Task: estimate the MACE-MPA-0 (machine-learned potential) result for YSc2Sb3 [Immm].
Answer: cell volume per atom 27.0 A^3/atom

Task: estimate the MACE-MPA-0 (machine-learned potential) result for a neutral S vacancy in WMoSSe3 [P3m1] (24-atom cell, from the pure elements) (remark: doubtful: it includes the strain energy of another functional's geometry).
Answer: E_form 2.83 eV

Q: What does DFT (r2SCAN) give for a neutral Ga self-interstitial in intermetallic YGa₂ [#191] (24-atom cell, Y-rich) (remark: doubtful: it includes the strain energy of another functional's geometry)?
A: The E_form is 2.71 eV.

Task: estimate the MACE-MPA-0 (machine-learned potential) result for C on the N site (site 1 of 8) in Ge₂SiN₄ [#6] (1 in 16).
Answer: ΔE_sub 2.47 eV

Task: estimate the DFT-PBE result for the (10-10) surface of HfTiC2 [R-3m] (5.5 Å film).
Answer: DOS near E_F (about ±0.2 eV) 0.656 states/eV per atom

Q: What does RPBE give for neutral antisite Al on the In sublattice in aluminum indium nitride Al₂InN₃ [#36] (48-atom cell, from the pure elements) (remark: doubtful: it includes the strain energy of another functional's geometry)?
A: The E_form is -2.65 eV.

Task: estimate the rSCAN result for a neutral La vacancy in LaAuAl3 [I4mm] (25-atom cell).
Answer: DOS near E_F (about ±0.4 eV) 0.364 states/eV per atom

Q: What does MACE-MPA-0+D3(BJ) (machine-learned potential) give for TeSe [#5] (remark: doubtful: it relaxed to a cell whose proportions differ from the given one's by over 8%)?
A: The E_form is 0.00 eV/atom.

Q: What does DFT-PBEsol give for intermetallic ScCd₃(0001) [#194] (4.8 Å film)?
A: The surface energy per unit area is 0.95 J m-2.

Q: What does rVV10 give for a (100) slab of lanthanum manganese silicide LaMnSi [#129] (8.0 Å film)?
A: The magnetic moment per atom is 0.59 Bohr magnetons per atom.

Q: What does DFT-PBE give for a neutral N vacancy (site 4 of 8) in GeHf5N8 [Pm] (28-atom cell)?
A: The theoretical width of the largest electronic gap close to E_F is 0.610 eV and the theoretical HOMO-LUMO gap is 0.000 eV.

Q: What does DFT-PBE give for intermetallic MgPb(112̄0) [#166] (8.9 Å film)?
A: The mean nearest-neighbour distance is 3.120 Å, the z_max − z_min of the slab's atomic positions is 7.063 Å and the minimum interatomic distance is 3.066 Å.

Q: What does DFT-PBE give for rutile ZnF₂(001) [#136] (4.8 Å film)?
A: The surface energy per unit area is 0.67 J m-2.

Q: What does r2SCAN+D3(BJ) give for SnGeSiN₄(010) [#11] (7.8 Å film)?
A: The CBM depth below vacuum is 5.38 eV.

Measurements on bulk SnS2 (CdI2 type, P-3m1) find a smallest direct gap of 2.88 eV (single crystal, forbidden direct transitions, optical absorption).
Q: What does HSE06@PBE give for a nanosheet of 2H-SnS₂ [#164] (1 layer)?
A: The theoretical direct band gap is 2.661 eV.

Task: estimate the DFT-PBEsol result for a slab model of the (112̄0) surface of ordered InP₀.₅As₀.₅ (about 10 Å thick ({110} on the underlying cubic axes)).
Answer: unit-cell edge length a 6.773 Å, lattice parameter b 6.851 Å, mean nearest-neighbour distance 2.688 Å and vertical distance between the top and bottom atoms 7.723 Å